DFT results

A surface Cu atom (bonded to H and O, and to Si of the adsorbate; 0.6 Å below the adsorbate-free surface's top heavy atom) beside reacted SiH4 (split into SiH3 (on Cu and O) and H (on Cu)) on pristine Cu2O(111) (adsorbed at a surface density of 0.81 × 10¹⁴ per cm²) was studied in PBEsol ΔSCF on r2SCAN+rVV10 geometries (remark: its lab check passed, but had no case like this; another termination may be more stable; the surface is metastable, as it has a lower form; includes a rearrangement of the slab; other products may be lower; less sure for a transition metal in a compound), where its Cu 2p3/2 relative binding energy (substrate line set to zero) equals 0.69 eV.